Task: estimate the transition-state theory on r2SCAN+rVV10 result for the reaction Ru(tmm)(CO)3 → Ru(tmm)(CO)2* + CO (Ru(tmm)(CO)3 = tricarbonyl(trimethylenemethane)ruthenium) at a full inhibitor layer of acetic acid (bound by AcOH + OH* → C2H3O2* + H2O; 5.4 per nm²) on amorphous Al2O3 with 7.2 OH per nm² (1.11 nm² cell, gas at 10 Pa) (remark: not checked against measurements; a higher saddle may lie on the way; a surface atom is drawn up, over an unknown barrier; an unconfirmed saddle; one patch of a glass that a learned potential made; the reference layer relaxed to a lower form; the slab has a lower form; with estimated vibrations).
Answer: log10 of the prefactor of the reaction from the adsorbed state in s⁻¹ (250 °C) 13.4 and log10 of the rate constant of the reaction from the adsorbed state in s⁻¹ (250 °C) -15.9

Q: What does transition-state theory on r2SCAN+rVV10 give for the reaction [C4H12NSi]* + Ru(C6H6)(chd) → [C4H12NSi]Ru(C6H6)* + chd (Ru(C6H6)(chd) = (benzene)(1,3-cyclohexadiene)ruthenium) at a full inhibitor layer of bis(dimethylamino)dimethylsilane (bound by SiMe2(NMe2)2 + H* → SiC4H12N* + C2H7N; 2.1 per nm²), less one molecule per cell, on amorphous SiO2 with 4.1 OH per nm² (1.45 nm² cell, gas at 10 Pa) (remark: not checked against measurements; a spectator ligand has slipped on or left its metal; an unconfirmed saddle; one patch of a glass that a learned potential made; the reference layer relaxed to a lower form; the slab has a lower form; with estimated vibrations)?
A: The log10 of the prefactor of the reaction from the adsorbed state in s⁻¹ (250 °C) is 12.5 and the log10 of the rate constant of the reaction from the adsorbed state in s⁻¹ (250 °C) is -12.4.

Task: estimate the transition-state theory on r2SCAN+rVV10 result for the reaction Ta(NMe2)5 → Ta(NMe2)4* + NMe2* (Ta(NMe2)5 = pentakis(dimethylamido)tantalum) at a full inhibitor layer of acetylacetone (enol) (bound by Hacac → C5H7O2* + ½ H2; 2.7 per nm²), less one molecule per cell, on clean Cu(111) (1.48 nm² slab cell, gas phase at 10 Pa) (remark: not checked against measurements; an unconfirmed saddle; the inhibitors move aside, over an unknown barrier; with estimated vibrations).
Answer: log10 of the prefactor of the reaction from the adsorbed state in s⁻¹ (250 °C) 14.1 and log10 of the rate constant of the reaction from the adsorbed state in s⁻¹ (250 °C) -1.9

Q: What does transition-state theory on r2SCAN+rVV10 give for the reaction Ru(chd)(CO)3 → RuC9H8O3(NH2)* (in which the surface's Si-N bond parts, with what it took from the surface in brackets; Ru(chd)(CO)3 = tricarbonyl(1,3-cyclohexadiene)ruthenium) at a full inhibitor layer of acetylacetone (enol) (bound by Hacac + NH2* → C5H7O2* + NH3; 3.4 per nm²), less one molecule per cell, on a-Si$_3$N$_4$ with 4.3 NH$_2$/nm² and 4.3 NH/nm² (1.16 nm² slab cell, gas phase at 10 Pa) (remark: not checked against measurements; a lower path may exist; its edge-sharing tetrahedra may be unusually reactive; one patch of a glass that a learned potential made; the slab has a lower form; with estimated vibrations)?
A: The log10 of the prefactor of the reaction from the adsorbed state in s⁻¹ (250 °C) is 11.2 and the log10 of the rate constant of the reaction from the adsorbed state in s⁻¹ (250 °C) is -5.8.

Q: What does transition-state theory on r2SCAN+rVV10 give for the reaction Ru(EtCp)2 → Ru(EtCp)* + EtCp* (Ru(EtCp)2 = bis(ethylcyclopentadienyl)ruthenium) at a full inhibitor layer of butanethiol (bound by BuSH → C4H9* + S* + ½ H2; 2.7 per nm²) on clean W(110) (1.48 nm² slab cell, gas phase at 10 Pa) (remark: not checked against measurements; a structure isn't fully relaxed; from a constrained structure, not a true saddle; the inhibitors move aside, over an unknown barrier; with estimated vibrations)?
A: The log10 of the prefactor of the reaction from the adsorbed state in s⁻¹ (250 °C) is 12.6 and the log10 of the rate constant of the reaction from the adsorbed state in s⁻¹ (250 °C) is -27.5.

Q: What does transition-state theory on r2SCAN+rVV10 give for the reaction [C4H9S]* + Ru(EtCp)(NC4H4) → EtCp* + [C4H9S]Ru(NC4H4) (Ru(EtCp)(NC4H4) = (ethylcyclopentadienyl)(pyrrolyl)ruthenium) at a full inhibitor layer of butanethiol (bound by BuSH → C4H9S* + ½ H2; 5.7 per nm²), less one molecule per cell, on clean Ru(0001) (1.57 nm² slab cell, gas phase at 10 Pa) (remark: not checked against measurements; an inhibitor lifts off the surface, over an unknown barrier; from a constrained structure, not a true saddle; includes a rearrangement of the surface; the top may be a constrained point on the way into the layer; with estimated vibrations)?
A: The log10 of the prefactor of the reaction from the adsorbed state in s⁻¹ (250 °C) is 12.9 and the log10 of the rate constant of the reaction from the adsorbed state in s⁻¹ (250 °C) is -17.0.

Task: estimate the transition-state theory on r2SCAN+rVV10 result for the reaction [C2H3O2]* + Ru(tmm)(CO)3 → [C2H3O2]Ru(tmm)(CO)2* + CO (Ru(tmm)(CO)3 = tricarbonyl(trimethylenemethane)ruthenium) at a full inhibitor layer of acetic acid (bound by AcOH → C2H3O2* + ½ H2; 5.6 per nm²) on bare TiN(100) (1.78 nm² cell, gas at 10 Pa) (remark: not checked against measurements; from a constrained structure, not a true saddle; with estimated vibrations).
Answer: log10 of the prefactor of the reaction from the adsorbed state in s⁻¹ (250 °C) 11.3 and log10 of the rate constant of the reaction from the adsorbed state in s⁻¹ (250 °C) -27.2

Q: What does transition-state theory on r2SCAN+rVV10 give for the reaction [C5H13O2Si]* + Hf(NMe2)4 → NMe2* + [C5H13O2Si]Hf(NMe2)3* (Hf(NMe2)4 = tetrakis(dimethylamido)hafnium) at a full inhibitor layer of trimethoxy(propyl)silane (bound by Si(nPr)(OMe)3 + H* → SiC5H13O2* + CH4O; 2.3 per nm²) on hydroxylated m-ZrO$_2$($\bar{1}$11) slab carrying 4.5 bridging OH per nm² (1.33 nm² slab cell, gas phase at 10 Pa) (remark: not checked against measurements; from a constrained structure, not a true saddle; with estimated vibrations)?
A: The log10 of the prefactor of the reaction from the adsorbed state in s⁻¹ (250 °C) is 7.1 and the log10 of the rate constant of the reaction from the adsorbed state in s⁻¹ (250 °C) is -29.8.